Q: What does RPBE ΔSCF on r2SCAN+rVV10 geometries give for a surface Ru atom (bonded to 6 Al and 4 Ru, and to Cl of the adsorbate; 0.1 Å above the adsorbate-free surface's top heavy atom) beside intact adsorbed HCl on bare RuAl(110) (coverage 1.00 per nm²) (remark: its lab check passed, but had no case like this; at best metastable, as a reacted form is lower)?
A: The ΔEB(Ru 3d5/2) relative to the substrate line is 0.05 eV.